Calculated properties

## unsupported 6-cation-layer (111) slab cleaved from ferroelectric o-ZrO2 (Pca21), polar axis: c, cell: 1x2 (92 Å²), adsorbates per cell: 2 each of OH⁻ (positive face) and H⁺ (negative face), dopants per cell: 2 Y on Zr sites (middle layers), O vacancies per cell: 1
r2SCAN on r2SCAN+rVV10 geometries results
remark: not checked against measurements; sensitive to the arrangement of H; its sign can depend on which middle layer the dopants took
change on doping in the vacuum-level step (polarization's positive face minus polarization's negative face): -0.35 eV

## free-standing (101) slab of tetragonal (P42/nmc) HfO2 with 6 cation layers, indexed on a 3.6 × 3.6 × 5.2 Å cell, with 2 H2O taken up on each face, doped with 2 Gd for Hf and 1 O vacancy per 45 Å² cell, dopants in the outermost cation layer at the face with the lower vacuum level before doping
LDA on r2SCAN+rVV10 geometries results
remark: not checked against measurements; includes the doped film's leaving its phase; sensitive to the arrangement of H
change on doping in the vacuum-level step (face with the higher vacuum level before doping minus face with the lower vacuum level before doping): 2.94 eV

## unsupported 6-cation-layer (001) slab cleaved from ferroelectric o-Hf0.5Zr0.5O2 (Pca21), P along c, Hf/Zr alternating planes, 1×2, +P face capped with 2 OH⁻ and −P face with 2 H⁺, 1×Be_Hf and 1×V_O per 53 Å² cell, dopants in the centre layers
PBEsol on r2SCAN+rVV10 geometries results
remark: not checked against measurements; the doped film is only metastable; includes a rearrangement of a face; sensitive to the arrangement of H; its sign can depend on which middle layer the dopants took
change on doping in the vacuum-level step (polarization's positive face minus polarization's negative face): 0.67 eV

## a free-standing (001) film of 6 cation layers cut from polar orthorhombic (Pca21) HfO2, polar axis c, 1×2 cell, with 2 × (OH⁻ added on the positive face and H⁺ added on the negative face), doped with 2 N for O and 1 O vacancy per 52 Å² cell, dopants in the middle layers
r2SCAN on r2SCAN+rVV10 geometries results
remark: not checked against measurements; the doped film is only metastable; includes a rearrangement of a face; sensitive to the arrangement of H; its sign can depend on which middle layer the dopants took
change on doping in the vacuum-level step (polarization's positive face minus polarization's negative face): -0.32 eV